Computed values

crystal & space group & system & functional & remark & result \\
\hline
MnBa2TeO6 & Fm-3m & +1.5% equibiaxial strain in (001) & MACE-MPA-0 (machine-learned potential) & not the ground state & E_strained − E_unstrained 3.385 meV per atom; half-trace of the in-plane stress tensor (compression negative) 2.402 GPa \\
ordered Al0.25In0.75P0.5As0.25Sb0.25 & P1 & -1% strain applied along the [010] axis & r²SCAN & - & E_strained − E_unstrained 0.493 meV per atom; σ (uniaxial, tension positive) -0.579 GPa \\
SnGe3Si6 & Imm2 & +1.5% biaxial strain in the (100) plane & PET-MAD-S 1.6 (machine-learned potential) & - & E_strained − E_unstrained 5.001 meV per atom; half-trace of the in-plane stress tensor (compression negative) 2.331 GPa \\
TiAl3-type Pd3Ta & - & +2.4% strain applied along the [100] axis & PET-MAD-S 1.6 (machine-learned potential) & - & E_strained − E_unstrained 3.688 meV per atom; σ (uniaxial, tension positive) 3.188 GPa \\
Al3CuNiPt & P3m1 & -2.4% strain applied along the [1-100] axis & r²SCAN & doubtful & E_strained − E_unstrained 3.691 meV per atom \\
Si2CN4 & Aea2 & sheared by +1.5% between the [001] and [100] axes & LDA & - & E_strained − E_unstrained 0.763 meV per atom; shearing stress (τ) 1.229 GPa \\
Sc4HgAs4Se & R3m & +1.5% strain applied along the [11-20] axis & GGA-PBEsol & - & E_strained − E_unstrained 0.324 meV per atom; σ (uniaxial, tension positive) 0.234 GPa \\
NaH2N & P-421m & -1.5% biaxial strain in the (001) plane, other dimensions held & PBEsol+D3(BJ) & - & E_strained − E_unstrained 1.043 meV per atom; half-trace of the in-plane stress tensor (compression negative) -1.341 GPa \\
ZnBa2H6 & P-3m1 & +2.4% biaxial strain in (0001), no Poisson relaxation & PET-MAD-S 1.6+D3(BJ) (machine-learned potential) & - & E_strained − E_unstrained 5.706 meV per atom; half-trace of the in-plane stress tensor (compression negative) 2.748 GPa \\
Al3BP3As & Pmm2 & -1.5% equibiaxial strain in (001) & GGA-PBEsol & - & E_strained − E_unstrained 4.044 meV per atom; half-trace of the in-plane stress tensor (compression negative) -2.388 GPa \\
Ta2Se3 & P21/m & +2.4% equibiaxial strain in (100) & MACE-MPA-0 (machine-learned potential) & - & E_strained − E_unstrained 10.68 meV per atom; half-trace of the in-plane stress tensor (compression negative) 3.374 GPa \\
NaICl2 & C2/c & +1% equibiaxial strain in (001) & GGA-PBEsol & - & E_strained − E_unstrained 0.307 meV per atom; half-trace of the in-plane stress tensor (compression negative) 0.161 GPa \\
ordered InSe0.75S0.25 & R3m & -0.5% strain applied along the [11-20] axis & r2SCAN+D3(BJ) & - & E_strained − E_unstrained 0.140 meV per atom; σ (uniaxial, tension positive) -0.315 GPa \\
YK2O6I & Fm-3m & +2% equibiaxial strain in (001) & MACE-MPA-0 (machine-learned potential) & - & E_strained − E_unstrained 8.632 meV per atom; half-trace of the in-plane stress tensor (compression negative) 4.499 GPa \\
YBS3 & C2/m & +2.25% equibiaxial strain in (001) & r2SCAN+D3(BJ)-ATM & - & E_strained − E_unstrained 7.944 meV per atom; half-trace of the in-plane stress tensor (compression negative) 3.136 GPa \\
Sn3Pb5O12 & P1 & +1% biaxial strain in the (001) plane & r²SCAN & - & E_strained − E_unstrained 1.657 meV per atom; half-trace of the in-plane stress tensor (compression negative) 1.769 GPa \\
wurtzite GaN & P63mc & sheared by +3% between the [0001] and [1-100] axes & GGA-PBEsol & - & E_strained − E_unstrained 2.916 meV per atom; shearing stress (τ) 2.731 GPa \\
Mn2N & P63/mmc & +1.2% equibiaxial strain in (0001) & MACE-MPA-0 (machine-learned potential) & - & E_strained − E_unstrained 2.741 meV per atom; half-trace of the in-plane stress tensor (compression negative) 3.927 GPa \\
Sn2Pb3S4Se & R3m & +1.6% biaxial strain in (0001), no Poisson relaxation & LDA & - & E_strained − E_unstrained 5.200 meV per atom; half-trace of the in-plane stress tensor (compression negative) 2.030 GPa \\
CsRbNaAlH6 & F-43m & +0.5% biaxial strain in the (001) plane & GGA-PBEsol & - & E_strained − E_unstrained 0.112 meV per atom; half-trace of the in-plane stress tensor (compression negative) 0.245 GPa \\
Sr4Te3 & R-3m & uniaxial strain ∥ [11-20]: +2%, transverse dimensions constant & HSE & - & E_strained − E_unstrained 2.250 meV per atom; σ (uniaxial, tension positive) 0.868 GPa \\
Ru2CaGeAs & I4mm & -0.5% equibiaxial strain in (100) & PET-OMat-S (machine-learned potential) & - & E_strained − E_unstrained 0.561 meV per atom; half-trace of the in-plane stress tensor (compression negative) -0.989 GPa \\
InN & F-43m & -1.6% equibiaxial strain in (001) & GFN1-xTB (tight binding) & - & E_strained − E_unstrained 2.965 meV per atom; half-trace of the in-plane stress tensor (compression negative) -1.718 GPa \\
ZnBa2SeO6 & Fm-3m & -1.2% equibiaxial strain in (001) & r²SCAN & - & E_strained − E_unstrained 1.338 meV per atom; half-trace of the in-plane stress tensor (compression negative) -1.537 GPa \\
Al2B3N5 & R3m & -2.25% equibiaxial strain in (0001) & GGA-PBEsol & - & E_strained − E_unstrained 16.71 meV per atom; half-trace of the in-plane stress tensor (compression negative) -16.23 GPa \\
GaTa2C MAX phase & - & uniaxial strain ∥ [1-100]: +2.4%, transverse dimensions constant & MACE-MPA-0 (machine-learned potential) & - & E_strained − E_unstrained 8.467 meV per atom; σ (uniaxial, tension positive) 7.692 GPa \\
Ge3Se4O2 & P1 & +2.4% biaxial strain in (010), no Poisson relaxation & r²SCAN & - & E_strained − E_unstrained 6.719 meV per atom; half-trace of the in-plane stress tensor (compression negative) 1.825 GPa \\
Be6S5O & P31m & -0.8% equibiaxial strain in (0001) & r2SCAN+D3(BJ) & - & E_strained − E_unstrained 1.436 meV per atom; half-trace of the in-plane stress tensor (compression negative) -2.292 GPa \\
HfTe & I41md & sheared by +6.75% between the [110] and [001] axes & GGA-PBEsol & - & E_strained − E_unstrained 17.21 meV per atom; shearing stress (τ) 3.679 GPa \\
BeO & P42/mnm & +2% uniaxial strain along [110] & GGA-PBEsol & - & E_strained − E_unstrained 2.956 meV per atom; σ (uniaxial, tension positive) 6.646 GPa \\
CuPt-ordered In0.5Al0.5P & - & +1% strain applied along the [0001] axis & MACE-MPA-0 (machine-learned potential) & - & E_strained − E_unstrained 0.961 meV per atom; σ (uniaxial, tension positive) 1.309 GPa \\
L12 Ir3Ti & Pm-3m & +1% equibiaxial strain in (001) & SevenNet-0 (machine-learned potential) & - & E_strained − E_unstrained 2.016 meV per atom; half-trace of the in-plane stress tensor (compression negative) 2.171 GPa \\